Simulation summary

| compound | space group | functional | result | lab value |
|---|---|---|---|---|
| LiNbSiO5 | Cmme | DFT-PBEsol | density ρ 3.76 g/cm³; energy relative to the most stable decomposition products 50 meV/atom | - |
| PaPtAl | F-43m | DFT (r2SCAN) | density ρ 10.96 g/cm³; energy relative to the most stable decomposition products 191 meV/atom; cohesive energy of the solid 5.99 eV/atom | - |
| WPt3 | C2/m | DFT (r2SCAN) | density ρ 21.01 g/cm³; energy relative to the most stable decomposition products 18 meV/atom; cohesive energy of the solid 6.52 eV/atom; DOS at EF 0.62 per eV per atom | - |
| InW3Te3 | P63/m | DFT (r2SCAN) | density ρ 9.37 g/cm³; energy relative to the most stable decomposition products 99 meV/atom; cohesive energy of the solid 4.83 eV/atom; DOS at EF 0.06 per eV per atom | - |
| HfF4 | R3m | r2SCAN+rVV10 | density ρ 6.88 g/cm³; energy relative to the most stable decomposition products 72 meV/atom; cohesive energy of the solid 6.09 eV/atom | HfF4 (C2/c): density = 7.1 g/cm³, cohesive energy = 5.97 eV per atom (heats of formation) |
| KLa4In2N3 | P21/m | DFT (r2SCAN) | density ρ 5.76 g/cm³; cohesive energy of the solid 4.59 eV/atom; DOS at EF 0.297 per eV per atom | - |
| Cu2HgSnSe3S | Cm | DFT (r2SCAN) | density ρ 6.24 g/cm³; energy relative to the most stable decomposition products 11 meV/atom; cohesive energy of the solid 3.10 eV/atom | - |
| LiTi3S6 | P-3m1 | r2SCAN+rVV10 | density ρ 3.20 g/cm³; energy relative to the most stable decomposition products 18 meV/atom; cohesive energy of the solid 5.06 eV/atom; DOS at EF 0.36 per eV per atom | - |
| Cu29Be3Ge4 | Cm | DFT (r2SCAN) | density ρ 8.58 g/cm³; energy relative to the most stable decomposition products 44 meV/atom; cohesive energy of the solid 3.86 eV/atom; DOS at EF 0.26 per eV per atom | - |
| FeAsO4 | P3121 | r2SCAN+U | density ρ 3.66 g/cm³; energy relative to the most stable decomposition products 24 meV/atom | FeAsO4 (monoclinic, P21/c): density = 4.32 g/cm³ (single crystal, specific gravity) |
| K2PtP2 | Cmcm | r2SCAN+rVV10 | density ρ 4.33 g/cm³; cohesive energy of the solid 3.64 eV/atom | - |
| Co2Al2Ge | P-3m1 | DFT (r2SCAN) | density ρ 6.15 g/cm³; energy relative to the most stable decomposition products 123 meV/atom; cohesive energy of the solid 4.40 eV/atom; DOS at EF 0.59 per eV per atom | - |